Calculated properties

ordered Ta₁.₅Nb₀.₅W [Cmm2] by PBEsol (remark: without LO-TO splitting) -> top zone-centre optical mode 200 cm⁻¹
Sn₂HfO₄ [P4₂/mbc] by PBEsol (remark: without LO-TO splitting) -> top zone-centre optical mode 645 cm⁻¹
LaZn₂P₂ [I4/mmm], with the lattice vectors of LaCu₂P₂ by PBEsol (remark: without LO-TO splitting) -> top zone-centre optical mode 307 cm⁻¹
PdAl2 [Fm-3m] by r2SCAN (remark: without LO-TO splitting) -> top zone-centre optical mode 280 cm⁻¹
Al₂B₃N₄Sb [Imm2] by PET-OMAD-S (machine-learned potential) (remark: without LO-TO splitting) -> top zone-centre optical mode 976 cm⁻¹
GaB₂Sb₃ [P3m1] by MACE-MPA-0 (machine-learned potential) (remark: without LO-TO splitting) -> top zone-centre optical mode 477 cm⁻¹
TiTaWRu₃ [P3m1] by PBEsol (remark: without LO-TO splitting) -> top zone-centre optical mode 238 cm⁻¹
Zr₅Ga [Cmmm] by PBEsol (remark: without LO-TO splitting) -> top zone-centre optical mode 190 cm⁻¹
NiAu₄Ag [P4/mmm] by BEEF-vdW (remark: without LO-TO splitting) -> top zone-centre optical mode 194 cm⁻¹
SrRh₂B₂N [I4/mmm], at a pressure of 2.5 GPa by r2SCAN (remark: without LO-TO splitting) -> top zone-centre optical mode 1186 cm⁻¹
Sc₂PbSnO₆ [R3], (0001) in-plane biaxial strain of +1% by r2SCAN (remark: without LO-TO splitting) -> top zone-centre optical mode 652 cm⁻¹
LaInSi₂ [P3̄m1], (112̄0) in-plane biaxial strain of -1.5% by r2SCAN (remark: without LO-TO splitting) -> top zone-centre optical mode 317 cm⁻¹
TaPt [Cmcm], (010) in-plane biaxial strain of -1.5% by PBEsol (remark: without LO-TO splitting) -> top zone-centre optical mode 207 cm⁻¹
Hf2GeS4Se2 [Cm], -1.5% uniaxial strain along [010], other dimensions held by r²SCAN+D3(BJ) (remark: without LO-TO splitting) -> top zone-centre optical mode 364 cm⁻¹
AlBP₂ [R3m], at a pressure of 2 GPa by PET-OMat-S+D3(BJ) (machine-learned potential) (remark: without LO-TO splitting) -> top zone-centre optical mode 729 cm⁻¹
rhombohedral LaAlO₃, -1.2% [11̄00] uniaxial strain by r2SCAN (remark: without LO-TO splitting) -> top zone-centre optical mode 772 cm⁻¹